First-principles data

- ScNbFeSiGe (#8): LDA theoretical energy gap 0.00 eV
- Pd₂AuSn₄(10-11) slab (#166), film 11.2 angstroms in thickness: r2SCAN+rVV10 theoretical energy gap 0.00 eV